First-principles data

MACE-MPA-0 (machine-learned potential) gives SnZnO2 (tin zinc oxide) (space group C2/m) a formation energy of -1.19 eV atom⁻¹.
r2SCAN gives ordered AlTe0.5S0.5 (space group R-3m) a formation energy of -0.31 eV atom⁻¹.
MACE-MPA-0 (machine-learned potential) predicts that Li4PbO4 (lithium orthoplumbate) (space group Cmcm) has a formation energy of -1.72 eV atom⁻¹.
SevenNet-l3i5 (machine-learned potential) gives CuZn2O3 (copper zinc oxide) (space group C2) a formation energy of -1.04 eV atom⁻¹.
RPBE gives Hf3GeSi2N8 (space group Pm) (remark: doubtful: it includes the strain energy of another functional's geometry) a formation energy of -0.96 eV atom⁻¹.
r2SCAN predicts that ordered PbSe0.5Te0.5 (space group R-3m) (remark: doubtful: it includes the strain energy of another functional's geometry) has a formation energy of -0.60 eV atom⁻¹.
rSCAN gives Al4NSb3 (space group Cmmm) (remark: doubtful: it includes the strain energy of another functional's geometry) a formation energy of 0.40 eV atom⁻¹.
LDA predicts that CdSc2SnO6 (cadmium scandium tin oxide) (space group P-6m2) has a formation energy of -2.56 eV atom⁻¹.
PET-MAD-S 1.6 (machine-learned potential) gives TaHfW2N4 (tantalum hafnium tungsten nitride) (space group Cm) a formation energy of -0.94 eV atom⁻¹.
r2SCAN predicts that MgSiSb2 (space group Pna21) (remark: doubtful: it includes the strain energy of another functional's geometry) has a formation energy of -0.10 eV atom⁻¹.
MACE-MPA-0+D3(BJ) (machine-learned potential) gives LiInO2 (lithium indium oxide) (space group P41212) a formation energy of -1.86 eV atom⁻¹.
PET-OMat-S (machine-learned potential) predicts that ZnCd5S2Se4 (space group P3m1) has a formation energy of -0.63 eV atom⁻¹.
PET-MAD-S 1.6+D3(BJ) (machine-learned potential) predicts that Na3PS4 (sodium thiophosphate) (space group I-42m) has a formation energy of -1.06 eV atom⁻¹.
PBE+D3(BJ) predicts that Sn2S3Se (space group Cm) (Cm order with 38% unlike pairs) has a formation energy of -0.48 eV atom⁻¹.
PBEsol predicts that WSe3 (tungsten triselenide) (space group P4/mbm) has a formation energy of 0.12 eV atom⁻¹.
MACE-MPA-0 (machine-learned potential) gives BaSnO2Te (space group P4/mmm) a formation energy of -1.19 eV atom⁻¹.